Calculated properties

One impact of a neutral 5 eV H atom on F-terminated Si(100)-(2×1) (one F per dimer atom) (incident along the normal, aimed at a point 0.1 Å from the highest Si atom, on a line that passes 0.59 Å from F 1.5 Å above the top and 0.10 Å from Si at the top, slab at 0 K) was studied in r²SCAN molecular dynamics (remark: one trajectory, not a mean), where its maximum depth d_max of H below the topmost host atom (negative above it) equals -0.67 Å, its minimum projectile–F separation during the impact equals 0.80 Å and its minimum projectile–Si separation during the impact equals 1.13 Å.
One impact of a neutral 25 eV H atom on pristine W(110) (incident along the normal, on a line that passes 0.87 Å from W at the top and 0.84 Å from W 2.1 Å below the top, slab at 0 K) was studied in r²SCAN molecular dynamics (remark: one trajectory, not a mean; leaves out the loss to the electrons, which may be larger), where its maximum depth d_max of H below the topmost host atom (negative above it) equals 6.05 Å, its minimum projectile–W separation during the impact equals 0.86 Å and its highest single-atom tungsten recoil energy in the target equals 0.45 eV.
One impact of a neutral 25 eV H atom on pristine Mo(110) (incident along the normal, on a line that passes 0.87 Å from Mo at the top and 0.84 Å from Mo 2.1 Å below the top, slab at 0 K) was studied in r²SCAN molecular dynamics (remark: the slab is thin for this impact; one trajectory, not a mean; leaves out the loss to the electrons, which may be larger), where its maximum depth d_max of H below the topmost host atom (negative above it) equals 10.28 Å.